Computed values

Calculations on the band of the symmetric stretch of H bonded to two Si (one mode per cell) at the reacting site after the step Si2H6(g) → Si2H5* + H* (at the two atoms of one dimer (bare Si and bare Si)) on bare Si(001) slab with the (2×1) reconstruction (2.4 nm² cell) with r²SCAN+rVV10 (remark: the product may have lower forms) yield a harmonic wavenumber of 1003 cm-1 and a harmonic vibrational frequency upon H-to-D isotopic substitution of 720 cm-1.